Computed values

## trigonal Al7Cr3Te14 (space group P-3)
r²SCAN+rVV10 results
average volume per atom: 30.2 Å³ per atom

## orthorhombic TiW2N4 (space group Pmma)
r2SCAN results
average volume per atom: 10.4 Å³ per atom

## TlZr4Te5 (space group P-6m2)
r²SCAN+rVV10 results
average volume per atom: 26.1 Å³ per atom

## rhombohedral CuNbWO6 (space group R3)
r²SCAN+U results
average volume per atom: 12.0 Å³ per atom